Calculated properties

## CaZn2P2 (space group P-3m1), +1.5% biaxial strain in the (11-20) plane, other dimensions held
GLLB-SC results
hole effective mass (harmonic mean over directions): 0.259 m0

## W3MoSe8 (space group Pmm2), -1.5% biaxial strain in the (010) plane
GFN1-xTB (tight binding) results
remark: doubtful
hole effective mass (harmonic mean over directions): 0.920 m0